Computed values

Zn2Cr3O8 [P6_3mc, hexagonal]; r²SCAN+U; electron mass (in the ab plane) 3.4 m_e; electron mass (along c) 17 m_e
KFeRhCl6 [P312, trigonal]; r²SCAN+U+rVV10; electron mass (in the ab plane) 8.6 m_e; electron mass (along c) 4.9 m_e
double perovskite Sr2CdTeO6; r²SCAN; electron mass (along b) 0.38 m_e; electron mass (at 7° from the normal to the ab plane) 0.43 m_e; electron mass (at 7° from a) 0.46 m_e
Cs3NdAc2Se6 [C2/m, monoclinic]; r²SCAN+rVV10; electron mass (along b) 0.48 m_e; electron mass (at 7° from a) 0.50 m_e; electron mass (at 7° from the normal to the ab plane) 0.60 m_e